According to r²SCAN with spin–orbit coupling, Fe5Co2 [C2/m] has a local orbital moment on Co with [0.29 0 1] as the spin quantisation axis of 0.077 μB and a m$_{orb}$(Co) for M ∥ b of 0.075 μB.

At the r²SCAN with HSE06 band edges level, substitutional Mn on the Al site in RbAlSiO$_{4}$ [Pna2$_{1}$] (in the growth regime where the defect forms most readily) shows a formation energy in the 0 charge state with the Fermi level at the valence band maximum of 0.69 eV.

At the r²SCAN level, CuAlGeSe$_{4}$ [I$\bar{4}$] shows a m$_{pol}$ (holes) of 0.87 m_0.

According to r²SCAN+rVV10 with HSE06 band edges, orthorhombic SrBi$_{2}$Ta$_{2}$O$_{9}$(100) on cubic Rb$_{3}$AuO(100) has a hole barrier from SrBi$_{2}$Ta$_{2}$O$_{9}$ into Rb$_{3}$AuO of -1.03 eV and an electron barrier from Rb$_{3}$AuO into SrBi$_{2}$Ta$_{2}$O$_{9}$ of 1.76 eV.

At the r²SCAN+rVV10 level, the 197Au Mössbauer spectrum of Cs$_{4}$AuIBr$_{2}$ [P2/m] shows an Au quadrupole splitting of 0.12 mm/s, an Au-site V$_{zz}$ of 1.00 ×10²¹ V/m² and an EFG asymmetry parameter η at the Au site of 0.80.

According to r²SCAN with spin–orbit coupling, CrRh$_{2}$Cu [Pmmm] has a MAE per unit volume of 0.57 MJ/m³ and a magneto-crystalline anisotropy energy E$_{MCA}$ of 0.19 meV per magnetic atom.

According to HSE06, a Cl interstitial defect in O$_{60}$La$_{20}$Al$_{20}$ glass (average over sites) (remark: this method missed its lab check; a learned potential made the glass) has a vertical level position in the gap measured from E$_{V}$, charge change 0 to -1 of 3.00 eV and an E$_{c}$ − E$_{vert}$(0→-1) of 2.27 eV.

According to r²SCAN, BaHgO2 [R-3m] has an absolute value of eQV_zz/h at the mercury nucleus of 734 MHz and a highest-frequency Hg NQR line of 367 MHz.

At the r²SCAN level, YPtAl$_{4}$ [Cmcm] shows a Pt-site V$_{zz}$ of 9.20 ×10²¹ V/m² and an EFG asymmetry parameter η at the Pt site of 0.76.

At the r²SCAN+rVV10 with HSE06 band edges level, PtSTe/phosphorene bilayer shows an electron barrier from phosphorene into PtSTe of -0.027 eV.

At the r²SCAN+rVV10 level, Fr$_{2}$LiAmCl$_{6}$ [Fm$\bar{3}$m] shows a magnetic moment on the americium atom of 5.72 μB.

At the r²SCAN level, the 193Ir Mössbauer spectrum of V2RhIr [Amm2] shows an Ir quadrupole splitting of 1.03 mm/s, an Ir-site V$_{zz}$ of 6.68 ×10²¹ V/m² and an EFG asymmetry parameter η at the Ir site of 0.12.

At the r²SCAN level, HgPdP$_{2}$O$_{7}$ [C2/c] (temperature: 300 K) shows an ω at 90% κ$_{ph}$ accumulation of 277 cm⁻¹.

At the r²SCAN+rVV10 level, P-3m1 Zr5Te6(11-20) on I-42d SiO2(110) (remark: this method failed a lab check: work of separation) shows a work of separation (WoS) of 0.83 J/m^2.

At the r²SCAN with spin–orbit coupling level, ordered W$_{0.25}$Mo$_{0.75}$Se$_{2}$ [P$\bar{6}$m2] (remark: The undoped crystal's own electrons and holes change the coefficient by 10 μV/K or more up to 10¹⁸ per cm³ at 900 K, and the second set's often at heavier doping and lower temperature too. Those values hang on the gap, and on giving electrons and holes the same relaxation time. r2SCAN usually makes a gap too narrow) shows a c-axis electrical conductivity per relaxation time σ/τ of the undoped material at 600 K of 0.00025 ×10¹⁸ per Ω m s.

At the r²SCAN level, the 197Au Mössbauer spectrum of Hf$_{2}$AuC [R$\bar{3}$m] shows an Au quadrupole splitting of -4.86 mm/s, an Au-site V$_{zz}$ of -45.8 ×10²¹ V/m² and an EFG asymmetry parameter η at the Au site of 0.00.

According to r²SCAN, SrAu2Al [Pnma] has an absolute value of eQV_zz/h at the gold nucleus of 375 MHz and a highest-frequency Au NQR line of 214 MHz.

According to G0W0 from r²SCAN, plus r²SCAN's shift by spin-orbit coupling, Tl$_{2}$Cu$_{2}$SnS$_{4}$ [Ibam] (r2SCAN-optimized structure) has a calculated smallest direct gap of 1.48 eV.

At the r²SCAN with HSE06 band edges level, substitutional Mn on the Ni site in Ca$_{4}$NiO$_{6}$ [R$\bar{3}$c] (chemical potentials set by the host's decomposition products) (remark: further charges may be stable) shows a formation energy in the 0 charge state with the Fermi level at the valence band maximum of 0.16 eV.

According to r²SCAN with spin–orbit coupling, Ba$_{2}$MnCrO$_{6}$ [C2/m] has a MAE per unit volume of 0.21 MJ/m³ and a magneto-crystalline anisotropy energy E$_{MCA}$ of 0.089 meV per magnetic atom.

At the r²SCAN level, Rh on top of InAlP$_{2}$(001) shows a γ$_{int}$ of -1.00 J/m^2.

According to r²SCAN, BaPt$_{2}$Si$_{4}$ [I4/mmm] has an EFG asymmetry parameter η at the Si site of 0.31.

According to r²SCAN with HSE06 band edges, a Ga antisite on the Mg site in Mg$_{2}$GaSbN$_{4}$ [Pmn2$_{1}$] (chemical potentials set by the host's decomposition products) (remark: further charges may be stable) has a defect formation energy with E$_{F}$ halfway between the VBM and CBM of -0.06 eV.

According to G0W0 and the Bethe-Salpeter equation, for the lowest exciton, which may be dark or indirect, Na2Ti6O13 [C2/m] (on the r2SCAN structure) has a calculated optical band gap of 3.81 eV. In the lab, it shows a band gap of 3.5 eV (powder).

At the r²SCAN level, HfCrAl [Amm2] shows a Curie-Weiss temperature θ$_{CW}$ of -710 K.

At the HSE06 with spin–orbit coupling level, BaSrPdO$_{3}$ [C2/m] shows a Seebeck coefficient S of the undoped material at 900 K of -779 μV/K.

According to HSE06 with spin–orbit coupling, electrons in WMo$_{3}$Se$_{4}$S$_{4}$ [P3m1] has a maximum power factor divided by relaxation time at 300 K of 4.2 ×10¹⁰ W/(m K² s), a maximum power factor divided by relaxation time at 600 K of 10 ×10¹⁰ W/(m K² s) and a maximum power factor divided by relaxation time at 900 K of 18 ×10¹⁰ W/(m K² s).

According to r²SCAN with spin–orbit coupling, YScCo2Al [Imm2] has a local orbital moment on Co with [−0.56 1 0] as the spin quantisation axis of 0.058 μB, a local orbital moment on Al with [−0.56 1 0] as the spin quantisation axis of 0.003 μB, a m$_{orb}$(Co) for M ∥ [310] of 0.053 μB and a m$_{orb}$(Al) for M ∥ [310] of -0.004 μB.

At the r²SCAN with HSE06 band edges level, an O self-interstitial in stibiocolumbite (NbSbO$_{4}$) (in the growth regime where the defect forms most readily) (remark: further charges may be stable) shows a formation energy in the +2 charge state with the Fermi level at the valence band maximum of 0.21 eV and a formation energy in the +1 charge state with the Fermi level at the valence band maximum of 1.32 eV.

At the r²SCAN level, La3MgZn [Cmcm] shows a Mg-site V$_{zz}$ of -0.09 ×10²¹ V/m², an EFG asymmetry parameter η at the Mg site of 0.38, an absolute value of eQV_zz/h at the magnesium nucleus of 0.420 MHz, a highest-frequency Mg NQR line of 0.123 MHz, a Zn-site V$_{zz}$ of 0.10 ×10²¹ V/m² and an EFG asymmetry parameter η at the Zn site of 0.20.

According to r²SCAN, Ti3Fe4Zn [P4/mmm] has an energy span of the magnon dispersion of 817 meV.

According to r²SCAN with spin–orbit coupling, Ni$_{2}$IrSe$_{4}$ [Imma] has an Ir orbital magnetic moment (spin quantization axis along a) of 0.020 μB and a m$_{L}$(Ir) with spins along the c direction of 0.014 μB.